formula, case, method, remark, quadrupole coupling C_Q of ⁷¹Ga [MHz]
amorphous InGaZnO4 cooled from the melt at 3 K/ps, "Ga atom (bonded to 4 O; 1.85 Å from the defect) at an O vacancy (charge +2; the missing O was bonded to 2 Ga and 1 Zn; nearest metals Ga at 1.9 Å, Zn at 1.9 Å, Ga at 2.0 Å, Zn at 3.2 Å and Zn at 3.3 Å)", HSE06 on r2SCAN geometries, "such values missed their lab check; a learned potential made the glass; the sign means little, as η is near 1", 15.2